compound & space group & system & theory & result \\
\hline
antiferroelectric lead zirconium oxide & - & cobalt incorporated on the lead sublattice, on the 4g site with 4 O neighbours at a mean 2.50 Å & r2SCAN & nearest-neighbor Co-O distance (charge state -3) 1.92 Å; displacement of Co from the lattice site in charge state -3 1.59 Å \\
YAG (Y3Al5O12) & Ia-3d & Co on Al's site, on the 16a site with 6 O neighbours at a mean 1.92 Å & r2SCAN & nearest-neighbor Co-O distance (charge state +1) 1.88 Å; displacement of Co from the lattice site in charge state +1 0.00 Å; nearest-neighbor Co-O distance (charge state -1) 2.07 Å; displacement of Co from the lattice site in charge state -1 0.00 Å; nearest-neighbor Co-O distance (charge state -2) 2.17 Å; displacement of Co from the lattice site in charge state -2 0.01 Å \\
anatase titania & - & cobalt incorporated on the titanium sublattice & r2SCAN & nearest-neighbor Co-O distance (charge state +4) 1.75 Å; displacement of Co from the lattice site in charge state +4 0.25 Å; nearest-neighbor Co-O distance (charge state -2) 1.97 Å; displacement of Co from the lattice site in charge state -2 0.04 Å \\